First-principles data

| compound | symmetry | case | theory | remark | result |
|---|---|---|---|---|---|
| ZnGeO3 | C2/c | - | PBEsol | - | ρ 5.537 g cm⁻³; average distance from each atom to its closest neighbor 1.807 Å; cell parameter a 9.727 Å; unit-cell edge length b 9.056 Å; cell length c 5.190 Å; β (conventional cell) 102.6 deg |
| (100) Co6Ir surface | C2/m | d_slab = 12.4 Å | PBE | - | magnetization M 1.49 Bohr magnetons per atom |
| In2SeS | R3m | two-dimensional crystal, thickness of 4 layers | HSE06@PBE | doubtful | electron affinity 5.03 eV |
| (10-10) VAlC2 surface | P6_3mc | d_slab = 8.6 Å | PBEsol | - | ionization potential (IP) 5.21 eV |
| rhombohedral Bi2Se3 | R-3m | sheet, 2 layers | PBEsol+D3 | - | ionization potential (IP) 5.60 eV |
| AlCu6Ag7 | Pm | - | PBEsol | - | cell parameter a 4.635 Å; unit-cell edge length b 4.410 Å; cell length c 10.07 Å |
| IrMoO4 | P2_1/c | - | TPSS | - | electronic DOS in a window of about ±0.4 eV centered on the Fermi energy 0.298 states/eV per atom; spin polarisation of the electronic states near the Fermi level 47.42 %; maximum site-projected spin moment 1.021 μB |
| (10-10) Zr3CN2 surface | P-3m1 | d_slab = 11.3 Å | LDA | doubtful: it includes the strain energy of another functional's geometry | surface formation energy 3.27 J/m2 |